monoclinic PbSbTe3 (space group Cm, monoclinic) | r2SCAN | calculated band gap 0.00 eV
rhombohedral ScBiGe2Te6 (space group R3, rhombohedral) | HSE06 | calculated band gap 1.70 eV